Computed values

At the DFT (PBEsol) level, hexagonal YRh2Si in #194 shows a bulk modulus of 174 GPa.
According to r2SCAN+rVV10, tetragonal CuInSnSe4 in #82 has a lowest optical phonon frequency ω_opt(Γ) of 63 1/cm and a highest phonon frequency of 237.8 1/cm.
At the DFT (r2SCAN) level, a (001)-oriented surface of tetragonal La10Sn4O3 in #139 shows an E_vac − EF of 2.7 eV.
At the DFT (r2SCAN) level, a (101)-oriented surface of tetragonal KBrO4 in #88 shows a specific surface energy of 0.4 J m-2.